Computed values

B2 MnNi [Pm-3m, No. 221] / r2SCAN meta-GGA / magnetic moment per atom: 2.4 Bohr magnetons per atom